First-principles data

At the harmonic transition-state theory on rev-vdW-DF2 level, the reaction CH3CH2I* → CH2CH2I* + H* on Mo(110) precovered with 2.9 (CH3)3CN per nm² (1.75 nm² cell) (remark: this method missed its lab check on clean surfaces' barriers; an adsorbed state may be short-lived; the barrier may be too high, as the path starts above the reactants' lowest state; the path may rise further; only an estimate, as no saddle converged; further bonds break past the saddle) shows a log10 of the backward rate constant in s⁻¹ (300 °C, per site at unit coverages) of 4.1.

At the harmonic transition-state theory on rev-vdW-DF2 level, the reaction H2O* + F* → HF* + OH* on Ir(211) precovered with 12.8 F per nm² (1.09 nm² cell) (remark: this method missed its lab check on clean surfaces' barriers; the layer rearranges into a higher form than its reference, and a lower one may exist; an adsorbed state may be short-lived) shows a log10 of the backward rate constant in s⁻¹ (300 °C, per site at unit coverages) of 13.1.

According to harmonic transition-state theory on RPBE//rev-vdW-DF2, the reaction Ru(EtCp)(dmpd)* → Ru(dmpd)* + (EtCp)* on Ru(10-11) (dmpd: 2,4-dimethylpentadienyl) (remark: a lower path, on which other bonds change too, may exist; DFT didn't follow the whole path) has a log10 of the backward rate constant in s⁻¹ (300 °C, per site at unit coverages) of -15.7 and a log10 of the reaction probability per collision from the gas (300 °C) of -18.6.

At the harmonic transition-state theory on rev-vdW-DF2 level, the reaction Co(CH2CHCH2)(CO)3* → Co(CO)3* + CH2CHCH2* on Co/Si-terminated CoSi2(110) (remark: this method missed its lab check on barriers; the path may rise further; only an estimate, as no saddle converged; further bonds break past the saddle) shows a log10 of the backward rate constant in s⁻¹ (300 °C, per site at unit coverages) of -10.0 and a log10 of the reaction probability per collision from the gas (300 °C) of -1.5.